Calculated properties

According to HISS, the Si vacancy near the interface of a SiO2 layer on 4H-SiC(1-100) (site coordinated to 4 C in the 4H-SiC layer, at a distance of 2.8 Å from interface 1) (remark: one site in one model; one charge is only metastable; the same calculation in HSE06 missed its lab check) has a position of the -3/-4 charge transition level relative to the valence-band maximum of 4H-SiC of 4.03 eV.